Simulation summary

Q: What does DFT-r2SCAN give for tetragonal SnGe7C2 (#119) (+0.75% uniaxial strain along [100])?
A: The c is 27.52 angstrom, the theoretical density is 5.631 g/cm3, the average nearest-neighbour interatomic distance is 2.258 angstrom, the shortest Ge–neighbor distance in the first coordination shell is 2.125 angstrom, the largest Ge–ligand distance in the first coordination shell is 2.396 angstrom and the mean lateral strain ε_lat is -0.251 %.